Crystal  System  Method  Remark  ΔBE(Zr 3d5/2) vs. the substrate peak [eV]
hydroxylated monoclinic ZrO2(-111), with 4.5 bridging OH per nm²  surface Zr atom (bonded to 8 O; 1.9 Å below the adsorbate-free surface's top heavy atom) beside intact adsorbed BF3, coverage 0.75 per nm²  HSE06 ΔSCF on r²SCAN+rVV10 geometries  its lab check passed, but had no case like this; a bond of the surface opens; less sure for a transition metal in a compound  0.25